aqueous cleavage of the In-O bond of In(OH)2(H2O)-OSn(OH)3 (a cluster model of an oxide of In, Ga, Zn or Sn, such as IGZO or ITO) by oxalic acid, 1 M etchant, 3 more waters treated explicitly, bond from the metal to the incoming group forms first; ωB97M-V/C-PCM//B3LYP-D4 (remark: this method missed its lab check; the metal has fewer neighbors than in many solids, so may react far more easily than its film; the metal may hold too few waters; ωB97M-V's barriers on metals are below measured ones; forms with a further bridge, which can be much lower, were left out); ΔG‡ at 25 °C (maximum rise in G from the reactants or any prior minimum) 53.9 kJ mol⁻¹; log10 k (Eyring, per bond, k in s⁻¹, 25 °C, 1 M etchant) 3.4
the aqueous cleavage of the Si-O bond of Si(OSiH3)(OH)2-OH (a cluster model of SiO2) by HF2⁻, 3 further explicit waters, etchant at 1 mol/L, associative path; ωB97M-V/C-PCM//B3LYP-D4 (remark: this method missed its lab check); ΔG‡ at 25 °C (maximum rise in G from the reactants or any prior minimum) 47.9 kJ mol⁻¹; log10 k (Eyring, per bond, k in s⁻¹, 25 °C, 1 M etchant) 4.4
aqueous-phase reaction of the HF2⁻ anion with the cyclic silicon nitride cluster Si(OH)2NH(SiH2NH)3 that breaks the Si–N bond of Si(OH)2-NH, 3 added explicit waters, c(etchant) = 1 mol/L, along the associative path; PBE0-D3(BJ)/SMD//B3LYP-D4 (remark: this method missed its lab check; ωB97M-V's Si-N barriers are far below those from measured etch rates); ΔG‡ at 25 °C (maximum rise in G from the reactants or any prior minimum) 55.0 kJ mol⁻¹; log10 k (Eyring, per bond, k in s⁻¹, 25 °C, 1 M etchant) 3.2
the aqueous cleavage of the In-O bond of In(OH)2(H2O)-OGa(OH)2(H2O) (a cluster model of an oxide of In, Ga, Zn or Sn, such as IGZO or ITO) by HCl, 3 further explicit waters, etchant at 1 mol/L, its parts already together, a path on which the metal first binds the new group; r2SCAN-D4/SMD//B3LYP-D4 (remark: this method missed its lab check; the metal has fewer neighbors than in many solids, so may react far more easily than its film; the metal may hold too few waters; ωB97M-V's barriers on metals are below measured ones; forms with a further bridge, which can be much lower, were left out); ΔG‡ at 25 °C (maximum rise in G from the reactants or any prior minimum) 38.3 kJ mol⁻¹; log10 k (Eyring, per bond, k in s⁻¹, 25 °C, 1 M preassociated etchant) 6.1
the aqueous cleavage of the Si-O bond of Si(OH)3-OSi(OH)3 (a cluster model of SiO2) by water (helped by H2PO4⁻), 3 further explicit waters, etchant at 1 mol/L, associative path; ωB97M-V/SMD//B3LYP-D4 (remark: this method missed its lab check); ΔG‡ at 25 °C (maximum rise in G from the reactants or any prior minimum) 66.7 kJ mol⁻¹; log10 k (Eyring, per bond, k in s⁻¹, 25 °C, 1 M etchant) 1.1; common logarithm of the per-bond second-order rate constant k_2 in L mol⁻¹ s⁻¹ (Eyring theory, 25 °C, infinite dilution) 3.7
the aqueous cleavage of the Sn-O bond of Sn(CH3)(OH)2-OSn(OH)2CH3 (a cluster model of a tin-oxo resist) by HF, 3 further explicit waters, etchant at 1 mol/L, a path on which the metal first binds the new group; ωB97M-V/C-PCM//B3LYP-D4 (remark: this method missed its lab check; the metal has fewer neighbors than in many solids, so may react far more easily than its film; the metal may hold too few waters; ωB97M-V's barriers on metals are below measured ones; forms with a further bridge, which can be much lower, were left out); ΔG‡ at 25 °C (maximum rise in G from the reactants or any prior minimum) 62.8 kJ mol⁻¹; log10 k (Eyring, per bond, k in s⁻¹, 25 °C, 1 M etchant) 1.8
Si-O hydrolysis step in acidic wet etching of SiO2 (modeled by the Si(OH)3-OSiH3 cluster) with aqueous H3O⁺, no further explicit waters, etchant at 1 mol/L, associative path; DLPNO-CCSD(T)/CBS//B3LYP-D4 plus ωB97M-V/SMD solvation (remark: this method missed its lab check; with so few waters the separated reactants lie too high, so the etchant seems too reactive); ΔG‡ at 25 °C (maximum rise in G from the reactants or any prior minimum) 79.7 kJ mol⁻¹; log10 k (Eyring, per bond, k in s⁻¹, 25 °C, 1 M etchant) -1.2
the aqueous cleavage of the Ge-Ge bond of GeH2(OH)-GeH3 (a cluster model of germanium) by HF, 3 further explicit waters, etchant at 1 mol/L, an alternative to the lowest path found, direct path with no adduct; ωB97M-V/SMD//B3LYP-D4 (remark: this method missed its lab check; ωB97M-V's barriers for Ge and SiGe are far above those from measured etch rates); ΔG‡ at 25 °C (maximum rise in G from the reactants or any prior minimum) 140.9 kJ mol⁻¹
hydrolysis of the Si–N bond in the silicon nitride cluster model Si(NH2)2F-N(SiH3)2 by water in aqueous solution, +3 explicit H2O, pure H2O, associative; PBE0-D3(BJ)/SMD//B3LYP-D4 (remark: this method missed its lab check; probably overstates the barrier, as another protonated group would leave first; ωB97M-V's Si-N barriers are far below those from measured etch rates); ΔG‡ at 25 °C (maximum rise in G from the reactants or any prior minimum) 67.1 kJ mol⁻¹; per-bond log10 TST rate (rate in s⁻¹) in water alone at T = 25 °C 1.0
HF-induced splitting of Si(OH)3-NHSi(CH3)3 (SiCN model cluster) at its Si–N bond under aqueous conditions, 3 added explicit waters, c(etchant) = 1 mol/L, along the associative path; ωB97M-V/SMD//B3LYP-D4 (remark: this method missed its lab check; ωB97M-V's Si-N barriers are far below those from measured etch rates); ΔG‡ at 25 °C (maximum rise in G from the reactants or any prior minimum) 23.3 kJ mol⁻¹; log10 k (Eyring, per bond, k in s⁻¹, 25 °C, 1 M etchant) 8.7; common logarithm of the per-bond second-order rate constant k_2 in L mol⁻¹ s⁻¹ (Eyring theory, 25 °C, infinite dilution) 8.7
H3PO4-promoted Si–O hydrolysis in water of Si(CH3)2(OH)-OSi(OH)3 (a cluster model of low-k organosilicate glass), 3 extra explicit H2O, [etchant] = 1 M, direct, adduct-free alternative to the lowest pathway found; PBE0-D3(BJ)/SMD//B3LYP-D4 (remark: this method missed its lab check); ΔG‡ at 25 °C (maximum rise in G from the reactants or any prior minimum) 105.2 kJ mol⁻¹
aqueous cleavage of the Si-H bond of Si-H at a corner of a ten-atom cage cut from silicon and capped with H, as on a (111) face (a cluster model of silicon) by HF2⁻, 3 added explicit waters, c(etchant) = 1 mol/L, along the associative path; ωB97M-V/C-PCM//B3LYP-D4 (remark: this method missed its lab check); ΔG‡ at 25 °C (maximum rise in G from the reactants or any prior minimum) 128.1 kJ mol⁻¹; log10 k (Eyring, per bond, k in s⁻¹, 25 °C, 1 M etchant) -9.6
the aqueous cleavage of the Hf-N bond of Hf(OH)3-NH2 (a cluster model of the oxidised surface of a nitride of Hf) by HCl, 3 further explicit waters, etchant at 1 mol/L, its parts already together, a path on which the metal first binds the new group; ωB97M-V/C-PCM//B3LYP-D4 (remark: this method missed its lab check; the metal has fewer neighbors than in many solids, so may react far more easily than its film; the metal may hold too few waters; ωB97M-V's barriers on metals are below measured ones); ΔG‡ at 25 °C (maximum rise in G from the reactants or any prior minimum) 66.1 kJ mol⁻¹; log10 k (Eyring, per bond, k in s⁻¹, 25 °C, 1 M preassociated etchant) 1.2
cleavage by H3PO4 in water of the Si–N bond of a corner Si(NH2)-NH unit in the silicon nitride cage cluster Si4(NH)6 with its remaining corners capped by H, 3 extra explicit H2O, [etchant] = 1 M, associative alternative to the lowest pathway found; ωB97M-V/SMD//B3LYP-D4 (remark: this method missed its lab check; ωB97M-V's Si-N barriers are far below those from measured etch rates); ΔG‡ at 25 °C (maximum rise in G from the reactants or any prior minimum) 24.4 kJ mol⁻¹
aqueous cleavage of the Ge-S bond of Ge(OH)3-SGeH3 (a cluster model of sulfur-passivated germanium) by F⁻, 3 added explicit waters, c(etchant) = 1 mol/L, along the associative path; ωB97M-V/SMD//B3LYP-D4 (remark: this method missed its lab check); ΔG‡ at 25 °C (maximum rise in G from the reactants or any prior minimum) 46.9 kJ mol⁻¹; log10 k (Eyring, per bond, k in s⁻¹, 25 °C, 1 M etchant) 4.6; common logarithm of the per-bond second-order rate constant k_2 in L mol⁻¹ s⁻¹ (Eyring theory, 25 °C, infinite dilution) 4.6
the aqueous cleavage of the Si-N bond of Si(OH)3-NH2 (a cluster model of silicon nitride) by HF2⁻, 3 further explicit waters, etchant at 1 mol/L, associative path; LC-ωPBE-D3(BJ)/SMD//B3LYP-D4 (remark: this method missed its lab check; ωB97M-V's Si-N barriers are far below those from measured etch rates); ΔG‡ at 25 °C (maximum rise in G from the reactants or any prior minimum) 34.8 kJ mol⁻¹; log10 k (Eyring, per bond, k in s⁻¹, 25 °C, 1 M etchant) 6.7
the aqueous oxidation of the Si-Si bond of Si(SiH3)3-SiH3 (a cluster model of silicon) by H2O2, 3 further explicit waters, etchant at 1 mol/L, multistep oxidation; ωB97M-V/C-PCM//B3LYP-D4 (remark: this method missed its lab check); ΔG‡ at 25 °C (maximum rise in G from the reactants or any prior minimum) 140.7 kJ mol⁻¹; log10 k (Eyring, per bond, k in s⁻¹, 25 °C, 1 M etchant) -11.9
the aqueous cleavage of the Si-H bond of Si(SiH3)F2-H (a cluster model of silicon) by F⁻, 3 further explicit waters, etchant at 1 mol/L, associative path; ωB97M-V/C-PCM//B3LYP-D4 (remark: this method missed its lab check); Gibbs free energy barrier at 25 °C (largest rise from the reactants or any preceding minimum, including off-path minima) 89.8 kJ mol⁻¹; log10 k (Eyring, per bond, k in s⁻¹, 25 °C, 1 M etchant) -2.9
cleavage of the Si–O bond of Si(OH)2F-OH by F⁻ in water, 3 extra explicit H2O, [etchant] = 1 M, associative alternative to the lowest pathway found; ωB97M-V/SMD//B3LYP-D4 (remark: this method missed its lab check); ΔG‡ at 25 °C (maximum rise in G from the reactants or any prior minimum) 78.3 kJ mol⁻¹
the aqueous cleavage of the Si-Ge bond of SiH(GeH3)(OH)-GeH3 (a cluster model of SiGe) by HF2⁻, 3 further explicit waters, etchant at 1 mol/L, an alternative to the lowest path found, associative path; LC-ωPBE-D3(BJ)/SMD//B3LYP-D4 (remark: this method missed its lab check; ωB97M-V's barriers for Ge and SiGe are far above those from measured etch rates); ΔG‡ at 25 °C (maximum rise in G from the reactants or any prior minimum) 88.1 kJ mol⁻¹
Si–H bond scission by HF2⁻(aq) in the Si(OSiH3)(SiH3)2–H cluster representing the native oxide of Si, 3 added explicit waters, c(etchant) = 1 mol/L, along the associative path; LC-ωPBE-D3(BJ)/SMD//B3LYP-D4 (remark: this method missed its lab check; rough, as its top isn't a saddle); ΔG‡ at 25 °C (maximum rise in G from the reactants or any prior minimum) 86.6 kJ mol⁻¹; log10 k (Eyring, per bond, k in s⁻¹, 25 °C, 1 M etchant) -2.4
the aqueous cleavage of the Si-N bond of Si(NHSiH3)2(OH)-NHSiH3 (a cluster model of silicon nitride) by HF with acetic acid, 3 further explicit waters, etchant at 1 mol/L, its parts already together, associative path; PBE0-D3(BJ)/SMD//B3LYP-D4 (remark: this method missed its lab check; ωB97M-V's Si-N barriers are far below those from measured etch rates); ΔG‡ at 25 °C (maximum rise in G from the reactants or any prior minimum) 42.1 kJ mol⁻¹; log10 k (Eyring, per bond, k in s⁻¹, 25 °C, 1 M preassociated etchant) 5.4
silicon nitride wet-etch step in which water, aided by H3PO4, cleaves the Si-N bond of the model cluster Si(NH2)3-NHSiH3 in aqueous solution, 3 extra explicit H2O, [etchant] = 1 M, associative alternative to the lowest pathway found; ωB97M-V/C-PCM//B3LYP-D4 (remark: this method missed its lab check; ωB97M-V's Si-N barriers are far below those from measured etch rates); ΔG‡ at 25 °C (maximum rise in G from the reactants or any prior minimum) 83.2 kJ mol⁻¹
NH3-induced splitting of Si(OH)2F-OSi(OH)3 (SiO2 model cluster) at its Si–O bond under aqueous conditions, 3 extra explicit H2O, [etchant] = 1 M, associative alternative to the lowest pathway found; LC-ωPBE-D3(BJ)/SMD//B3LYP-D4 (remark: this method missed its lab check); ΔG‡ at 25 °C (maximum rise in G from the reactants or any prior minimum) 103.4 kJ mol⁻¹
Si-Si bond oxidation by H2SO5 in water (silicon cluster model Si(SiH3)F2-SiH3), 3 further explicit waters, etchant at 1 mol/L, its parts already together, an alternative to the lowest path found, one-step oxidation; ωB97M-V/SMD//B3LYP-D4 (remark: this method missed its lab check; a structure keeps a stray imaginary mode); ΔG‡ at 25 °C (maximum rise in G from the reactants or any prior minimum) 101.0 kJ mol⁻¹
aqueous-phase hydrolysis of the Ge-Sn linkage by water in the GeH2(OH)-SnH3 cluster representing GeSn, direct reaction in pure water with no adduct, 3 more waters included explicitly, alternative to the lowest route found; LC-ωPBE-D3(BJ)/SMD//B3LYP-D4 (remark: this method missed its lab check); ΔG‡ at 25 °C (maximum rise in G from the reactants or any prior minimum) 131.0 kJ mol⁻¹
attack of aqueous HF2⁻ on the SiGe cluster model GeH(GeH3)(SiH3)-GeH3 with cleavage of the Ge–Ge bond, 3 extra explicit H2O, [etchant] = 1 M, direct, adduct-free alternative to the lowest pathway found; ωB97M-V/C-PCM//B3LYP-D4 (remark: this method missed its lab check; ωB97M-V's barriers for Ge and SiGe are far above those from measured etch rates); ΔG‡ at 25 °C (maximum rise in G from the reactants or any prior minimum) 168.6 kJ mol⁻¹
aqueous SiF3-OPO(OH)2 + OH⁻ reaction (Si–O cleavage, cluster model of phosphosilicate glass), 3 added explicit waters, c(etchant) = 1 mol/L, along the associative path; ωB97M-V/C-PCM//B3LYP-D4 (remark: this method missed its lab check); ΔG‡ at 25 °C (maximum rise in G from the reactants or any prior minimum) 28.1 kJ mol⁻¹; log10 k (Eyring, per bond, k in s⁻¹, 25 °C, 1 M etchant) 7.9
the aqueous cleavage of the Sn-O bond of Sn(OH)3-OSn(OH)3 (a cluster model of SnO2) by HBr, 3 further explicit waters, etchant at 1 mol/L, its parts already together, a path on which the metal first binds the new group; ωB97M-V/C-PCM//B3LYP-D4 (remark: this method missed its lab check; the metal has fewer neighbors than in many solids, so may react far more easily than its film; the metal may hold too few waters; ωB97M-V's barriers on metals are below measured ones; forms with a further bridge, which can be much lower, were left out); ΔG‡ at 25 °C (maximum rise in G from the reactants or any prior minimum) 48.2 kJ mol⁻¹; log10 k (Eyring, per bond, k in s⁻¹, 25 °C, 1 M preassociated etchant) 4.3
HCl-induced splitting of Si(OSiH3)2F-OSiH3 (SiO2 model cluster) at its Si–O bond under aqueous conditions, 3 further explicit waters, etchant at 1 mol/L, its parts already together, a second alternative to the lowest path found, associative path; LC-ωPBE-D3(BJ)/SMD//B3LYP-D4 (remark: this method missed its lab check); ΔG‡ at 25 °C (maximum rise in G from the reactants or any prior minimum) 92.7 kJ mol⁻¹
the aqueous cleavage of the Si-O bond of Si(OH)2-O in the ring Si(OH)2O(SiH2O) (a cluster model of strained SiO2) by HF2⁻, 3 further explicit waters, etchant at 1 mol/L, associative path; PBE0-D3(BJ)/SMD//B3LYP-D4 (remark: this method missed its lab check); ΔG‡ at 25 °C (maximum rise in G from the reactants or any prior minimum) 21.7 kJ mol⁻¹; log10 k (Eyring, per bond, k in s⁻¹, 25 °C, 1 M etchant) 9.0
the aqueous cleavage of the Ge-Ge bond of GeH(GeH3)(SiH3)-GeH3 (a cluster model of SiGe) by OH⁻, 3 further explicit waters, etchant at 1 mol/L, direct path with no adduct; ωB97M-V/SMD//B3LYP-D4 (remark: this method missed its lab check; ωB97M-V's barriers for Ge and SiGe are far above those from measured etch rates); ΔG‡ at 25 °C (maximum rise in G from the reactants or any prior minimum) 115.7 kJ mol⁻¹; log10 k (Eyring, per bond, k in s⁻¹, 25 °C, 1 M etchant) -7.5; common logarithm of the per-bond second-order rate constant k_2 in L mol⁻¹ s⁻¹ (Eyring theory, 25 °C, infinite dilution) -7.5